yttrium copper germanide Y₂CuGe₃ (No. 69), (102) surface plane
functional: r2SCAN+rVV10
WF: 4.07 eV

lithium niobium boride LiNb₂B₆ (No. 191), (20-21) surface plane
functional: r2SCAN+rVV10
WF: 4.38 eV

lithium palladium antimonide Li₃Pd₄Sb (No. 139), (103) surface plane
functional: DFT-r2SCAN
WF: 3.60 eV

Fe4CoSi (P4/mmm), (103) surface
functional: DFT-r2SCAN
WF: 4.75 eV

copper zinc germanide Cu₆Zn₂Ge (No. 2), (122) surface plane
functional: DFT-PBEsol
WF: 4.81 eV

La-Rh-Sn compound La₂Rh₂Sn (No. 15), (101) surface plane
functional: DFT-r2SCAN
WF: 3.27 eV

zirconium indium antimonide Zr₁₀In₃Sb₃ (No. 189), (10-12) surface plane
functional: DFT-r2SCAN
WF: 3.97 eV

nickel gold germanide NiAuGe₂ (No. 164), (20-21) surface plane, spin-restricted
functional: DFT-r2SCAN
WF: 4.67 eV

Mn-Ru-Al compound Mn₄RuAl₅ (No. 83), (121) surface plane
functional: DFT-r2SCAN
WF: 4.46 eV

Sc2SiSe (I41/amd), (100) surface
functional: r2SCAN+rVV10
WF: 4.18 eV

(101) Y₂SiSe surface (No. 141)
functional: DFT-r2SCAN
WF: 3.41 eV

SrMgCoN2 (C2/m), (20-1) surface
functional: DFT-r2SCAN
WF: 1.68 eV

Ca3Pd2Ga2 (Pbcm), (100) surface
functional: DFT-PBEsol
WF: 2.94 eV

Ho-Ni-In compound HoNiIn₅ (No. 123), (113) surface plane, spin-restricted
functional: r2SCAN+rVV10
WF: 4.08 eV

Sr-Ni-Al compound SrNi₂Al₉ (No. 191), (20-21) surface plane, spin-restricted
functional: DFT-r2SCAN
WF: 4.09 eV

manganese boride Mn₅B₆ (No. 65), (111) surface plane
functional: DFT-r2SCAN
WF: 4.84 eV